DFT results

## MgSn3O4 (No. 107)
SevenNet-0+D3(BJ) (machine-learned potential) results
ΔHf: -1.60 eV per atom

## Cs2SnCl2I4 (No. 139)
DFT-PBE results
ΔHf: -1.40 eV per atom

## Hf2TiS6 (No. 12)
MACE-MPA-0 (machine-learned potential) results
remark: doubtful: it includes the strain energy of another functional's geometry
ΔHf: -1.45 eV per atom

## YNiSi3 (No. 65)
DFT-PBE results
remark: doubtful: it includes the strain energy of another functional's geometry
ΔHf: -0.67 eV per atom

## Ru3PtO8 (No. 65)
SevenNet-l3i5 (machine-learned potential) results
ΔHf: -0.90 eV per atom

## ordered Na2S0.5Se0.5 (No. 123)
PBE+D3(BJ) results
remark: doubtful: it includes the strain energy of another functional's geometry
ΔHf: -1.14 eV per atom

## W2PN3 (No. 8)
PET-OMat-S (machine-learned potential) results
ΔHf: -0.19 eV per atom

## ordered CdS0.75Te0.25 (No. 25)
PET-OMat-S (machine-learned potential) results
ΔHf: -0.58 eV per atom

## ordered Hf0.5Ti0.5Se2 (No. 12), two-dimensional (2D) nanosheet, 1L
PBE+D3(BJ) results
ΔHf: -1.10 eV per atom

## PbCdI4 (No. 10), two-dimensional (2D) nanosheet, 1L
MS2 results
remark: doubtful: it includes the strain energy of another functional's geometry
ΔHf: -0.69 eV per atom

## β-gallium(II) sulfide
PET-OMAD-S (machine-learned potential) results
remark: doubtful: it includes the strain energy of another functional's geometry
ΔHf: -0.66 eV per atom
observed: formation enthalpy = -209.2 kJ/mol (hexagonal, 298 K)

## NbCo3 (No. 194)
DFT-PBE results
ΔHf: -0.19 eV per atom
observed: NbCo3 (phase not stated): formation enthalpy = -14.1 kcal/mol (298 K)